Calculated properties

Task: estimate the r2SCAN+rVV10 result for the band of the rock of CH3 bonded to O (4 modes per cell) at the reacting site after the step O-Hf(OMe)3* + H2O → O-Hf(OH)(OMe)2* + MeOH (earlier: Hf(OMe)4 monomer binds at O-H and loses OMe as MeOH) on α-cristobalite SiO2(101) with 4.9 single silanols per nm² (1.6 nm² cell) (remark: such values missed their lab check in r2SCAN+rVV10; the product may have lower forms).
Answer: lowest harmonic normal-mode frequency within the band 1175 cm^-1 and ν̃_harm of the band's highest-wavenumber component 1184 cm^-1

Q: What does PBEsol on HSE06 geometries give for a defect pair of a Ca-for-Hf substitution and a W-for-Hf substitution in monoclinic HfO2 [P21/c, no. 14] (charge -2, spin 1, about C1 symmetry, nucleus: Hf with 7 O at 1.97 to 2.30 Å, 3.39 Å from the atom with the most spin) (remark: hardly checked against measurements for such a metal; the isotropic part lacks core polarization)?
A: The ¹⁷⁷Hf isotropic hyperfine parameter a_iso is 4.10 MHz and the ¹⁷⁷Hf anisotropic hyperfine parameter b (A∥ = a + 2b) is 0.59 MHz.

Q: What does HSE06 ΔSCF on r2SCAN+rVV10 geometries give for a surface O atom (bonded to 2 Al, and to Si of the adsorbate; accepting an H bond from O; 0.1 Å above the adsorbate-free surface's top heavy atom; one of 2 alike) beside the adsorbed product of the step O-H* + O-Si(OEt)3* → (O)2Si(OEt)2* + EtOH (earlier: Si(OEt)4 binds at O-H and loses OEt as EtOH) on hydroxylated (0001) surface of α-Al2O3 with a bridging OH density of 15.3 nm⁻² (adsorption density 0.73 nm⁻²) (remark: its lab check passed, but had no case like this; the product may have lower forms)?
A: The O 1s binding energy (referenced to the vacuum level of the adsorbate-free surface, calibrated to one measured line) is 535.17 eV and the O 1s CLS relative to the substrate component is 1.01 eV.

Q: What does harmonic transition-state theory on RPBE//rev-vdW-DF2 give for HCHO* → HCO* + H* on Ru(0001) at a MeCp precoverage of 1.9 nm⁻² (lateral cell area: 1.59 nm²)?
A: The log10 kf(200 °C) in s⁻¹ is 12.8, the log10 kf(300 °C) in s⁻¹ is 12.8 and the log10 kf(400 °C) in s⁻¹ is 12.8.